Calculated properties

Formula & Symmetry & Functional & Lowest optical phonon frequency at Γ (imaginary shown as negative) [cm-1] \\
\hline
BaLaCuSe4 & I4mm & DFT (PBEsol) & 57.77 \\